DFT results

| crystal | space group | theory | mixing enthalpy with respect to Pnnm NaHF2 and Pnnm NaHCl2 [meV per atom] |
|---|---|---|---|
| Na4H4ClF7 | #8 | r2SCAN | 21.64 |